KAlAs2O7(1-10) surface [P-1], terminated by 2 O, with 2 O and Al beneath, from the bulk band edges | HSE | electron affinity 3.2 eV
Al2SnS4 [Cccm], (010) surface, ending in half a plane of Sn over S, from the bulk band edges | r²SCAN | electron affinity 3.3 eV
Rb2Co3S4 [Ibam], (110) surface, ending in half a plane of Co over 2 S and Rb, from the bulk band edges | r²SCAN | electron affinity 3.5 eV
barium indate (Ba2In2O5) [C2/c], (10-1) surface plane, Ba2O2-terminated, with In2O3 beneath, from the bulk band edges | HSE | electron affinity 1.9 eV